First-principles data

We ran DD-PBE0 on HSE06 geometries on the Ge$_{Zr}$-Ge$_{Zr}$ complex in monoclinic ZrO$_{2}$ (charge +1, spin 1/2, about Ci symmetry, nucleus: Zr with 7 O at 2.05 to 2.30 Å, 4.52 Å from the atom with the most spin, mean of 2 alike) (remark: the isotropic part is numerically unsure by about 3 MHz; the isotropic part lacks core polarization) and found that its ⁹¹Zr isotropic hyperfine coupling constant is -0.58 MHz.

We ran HSE06 on r2SCAN geometries on Se-substituted AlN (P63mc, N-site dopant fraction 6.25%, dopant concentration 3.0×10²¹ cm⁻³) (periodic dopants in charge state q = 0, undoped lattice parameters from r2SCAN, w/o SOC) (remark: not checked against measurements; the structure may be peculiar to so small a cell) and found that its calculated band centre of the minority-spin Se p impurity band in the band gap above the VBM is 0.41 eV, its calculated minority-spin Se p in-gap band minimum relative to the VBM is 0.34 eV, its calculated top of the spin-minority Se p states within the gap relative to the valence band maximum is 0.61 eV, its filling of the minority-spin selenium p level in the gap is 100 % and its Se character of the minority-spin Se p level in the band gap is 38 %.